First-principles data

Crystal; Space group; System; Functional; Remark; Result
LaRhIr2Al4; R-3m; 193Ir Mössbauer spectrum; DFT-r2SCAN; -; Ir isomer shift δ (vs. Ir metal) 0.36 mm/s
Tl2HgCl2; Cmcm; -; r2SCAN+rVV10 shifted to the HSE06 gap; -; "long-wavelength refractive index 2.58; optical dielectric constant 6.68; index of refraction n for 589 nm light 2.79; Δn(λ → ∞) 0.207; birefringence at 589 nm 0.210; direct optical absorption onset E_onset at 1 μm⁻¹ 1.73 eV"
cubic U3Ba4KO12; No. 229; -; r2SCAN+U shifted to the HSE06 gap; -; "direct optical absorption onset E_onset at 10 μm⁻¹ 5.91 eV; optical absorption coefficient for vertical transitions at a wavelength of 589 nm 0.00 per μm; photovoltaic efficiency limit of a 0.5 μm film from direct optical transitions 0.0 %"
Ag2PdF4; P21/c; -; DFT-r2SCAN; -; mean atomic volume 14.3 Å3/atom
Sc4Ni2PtZn; R-3m; -; DFT-r2SCAN; -; bulk modulus B0 112 GPa
monoclinic Cu2TlO4; No. 15; -; DFT-r2SCAN; -; mean atomic volume 10.9 Å3/atom
cubic BiPtZr6; No. 200; -; DFT-r2SCAN; metallic, and in good metals electrons carry most of the heat; "bulk modulus divided by modulus of rigidity 2.08; longitudinal acoustic velocity 4.60 km/s; speed of sound (transverse waves) 2.49 km/s; average acoustic velocity 2.78 km/s; Debye temp. 298 K; κph,min 0.69 W/m·K"
trigonal PdBa2Ge6; No. 164; -; DFT-r2SCAN; -; worst-axis resistivity scaling figure of merit ρ0 × λ 34.7 ×10⁻¹⁶ Ω m²